DFT results

[r2SCAN+U] CoFeIn2AlO7 [#186]: gain of a spin spiral over the lowest collinear order = 7.6 meV per magnetic atom, twist of the spin spiral = 726 ° per nm, period of the spin spiral = 5 Å, angle from collinear of the spiral's nearest spins that turn = 60 °
[DFT (r2SCAN)] intermetallic LuMnAl2 [#63]: net magnetic moment = 0.77 μB per atom
[DFT (r2SCAN)] Au2RuO3 [C2/m]: density = 10.57 g/cm³, energy above competing phases = 182 meV/atom, cohesive energy = 4.07 eV/atom
[r2SCAN+rVV10] CdSnAs2 (cadmium tin arsenide) [#33]: bulk modulus = 57 GPa
[DFT (r2SCAN)] Cs4(OH)I3 [#99]: energy above competing phases = 23 meV/atom
[r2SCAN+rVV10] Li6AlCl9 (lithium aluminum chloride) [#162]: bulk modulus = 31 GPa
[the learned potential PET-MAD, at its own relaxed structure and not DFT's] Ta3F (tantalum fluoride) [#12]: volume in a learned potential, at its own relaxed structure = 16.65 Å³ per atom, formation energy in a learned potential, at its own relaxed structures = -0.934 eV per atom, energy above rivals in a learned potential, at its own relaxed structures = 113 meV per atom
[DFT (r2SCAN)] Ca2AgTaO6 (calcium silver tantalum oxide) [#11]: volume = 12.9 Å³ per atom
[r2SCAN+rVV10] Sc3TiMnP5 (scandium titanium manganese phosphide) [#186]: volume = 17.3 Å³ per atom
[DFT (r2SCAN)] SrInRhO4 (strontium indium rhodium oxide) [#31]: formation energy = -1.91 eV per atom
[DFT (r2SCAN)] Ba3B2 [I4/mmm]: density = 3.49 g/cm³, cohesive energy = 3.69 eV/atom, states at Fermi level = 0.61 per eV per atom
[r2SCAN+rVV10] LaYMgO4 (lanthanum yttrium magnesium oxide) [#62]: volume = 15.4 Å³ per atom
[HSE06+D3] Tl2In2Se3 (thallium indium selenide) [#189]: formation energy = -0.51 eV per atom
[hybrid DFT (HSE06)] B6C12N7 [#167]: computed band gap = 0.90 eV
[DFT (r2SCAN)] Fe16Al6GeO32 [#1]: density = 4.80 g/cm³, energy above competing phases = 66 meV/atom, cohesive energy = 5.51 eV/atom
[PBEsol+DMFT at 600 K with a fixed double counting, paramagnetic] Mn3Te4 (manganese telluride) [#215], double counting: fixed, bands: pbesol, kelvin: 600: paramagnet's gap by DMFT = 0.0 eV, paramagnet's largest lasting local moment along one axis by DMFT = 4.03 μB, largest instantaneous local moment along one axis by DMFT = 4.13 μB
[DFT (r2SCAN)] ScIn4N5 [Cmc21]: computed least direct gap = 0.71 eV
[r2SCAN+U] Sr2BiFeO6 (strontium bismuth iron oxide) [#14]: energy above competing phases = -16 meV/atom
[DFT (r2SCAN)] TaMoCrC [P21/c]: density = 11.30 g/cm³, energy above competing phases = 393 meV/atom, cohesive energy = 6.13 eV/atom, states at Fermi level = 0.62 per eV per atom
[DFT (r2SCAN)] Sc2ZrFe3Ge3 (scandium zirconium iron germanide) [#62]: density = 6.41 g/cm³, energy above competing phases = 9 meV/atom, cohesive energy = 4.97 eV/atom, states at Fermi level = 0.49 per eV per atom
[r2SCAN+rVV10] YRuGaSb3 (yttrium ruthenium gallium antimonide) [#99]: density = 7.54 g/cm³, energy above competing phases = 128 meV/atom, cohesive energy = 4.29 eV/atom, states at Fermi level = 0.47 per eV per atom
[DFT (r2SCAN)] Ni2Si [Pnma]: shear modulus = 72 GPa, Young's modulus = 195 GPa [observed: Young's modulus 160.88 GPa]
[DFT (r2SCAN)] Li6TiSi (lithium titanium silicide) [#127]: formation energy = -0.14 eV per atom
[DFT (r2SCAN)] Ca3Sb [Pm-3m]: volume = 31.1 Å³ per atom
[DFT (r2SCAN)] Y2MnNi2 [Cmce]: computed band gap = 0.00 eV
[DFT (r2SCAN)] TiVN2 (titanium vanadium nitride) [#141]: largest atomic moment = 1.46 μB, magnetisation = 0.00 T, size of the spin polarisation at Fermi level = 0.00 %, lead of parallel spins over the best other order = -176 meV per magnetic atom
[r2SCAN+U] AgTiO2 (silver titanium oxide) [#59]: net magnetic moment = 0.01 μB per atom
[r2SCAN+U] CaFe2(CO3)4 [P-1]: net magnetic moment = 0.00 μB per atom
[DFT (r2SCAN)] Tl6IrO12 (thallium iridium oxide) [#148]: density = 10.38 g/cm³, energy above competing phases = 13 meV/atom, cohesive energy = 3.60 eV/atom
[DFT (r2SCAN)] Ag2OF [#10]: net magnetic moment = 0.00 μB per atom
[DFT (r2SCAN)] Cu3CrTe2S2 [#35]: density = 5.19 g/cm³, energy above competing phases = 116 meV/atom, cohesive energy = 3.52 eV/atom, states at Fermi level = 0.27 per eV per atom
[DFT (r2SCAN)] intermetallic MgCu2Ag [#143]: volume = 14.9 Å³ per atom